Simulation summary

gaseous SePhCl / PBE0-D3(BJ) / Se-C distance (centre to ligand) 1.902 Å / Se-Cl distance (centre to ligand) 2.178 Å / intrinsic atomic orbital charge on the central Se 0.28 e / Bader charge on the central Se 0.43 e
gaseous SeMe(NCO) / PBE0-D3(BJ) / Se-C distance (centre to ligand) 1.927 Å / Se-N distance (centre to ligand) 1.837 Å / intrinsic atomic orbital charge on the central Se 0.40 e / Bader charge on the central Se 0.56 e